DFT results

DFT (r2SCAN) predicts that Ca on the Ga site (Ca_Ga) in ZnInGaO4 (indium gallium zinc oxide) (R3m) (ordered model, charge -1) has an on-site IFC of Ca (softest axis) of 14.7 eV/Å², an intermediate principal value of the onsite force-constant tensor Φ_ii of the calcium atom of 15.2 eV/Å² and a maximum principal value of the onsite force-constant tensor Φ_ii of the calcium atom of 15.2 eV/Å².